| Compound | Space group | System | Method | Ru isomer shift relative to Ru metal [mm/s] | Ru quadrupole coupling constant [mm/s] | Electric field gradient V_zz at Ru [×10²¹ V/m²] | Ru quadrupolar asymmetry parameter η_Q |
|---|---|---|---|---|---|---|---|
| tetragonal RuNi2Nb | P4/mmm, No. 123 | ruthenium-99 Mössbauer spectra | r2SCAN | 0.01 | -0.56 | -7.17 | 0.00 |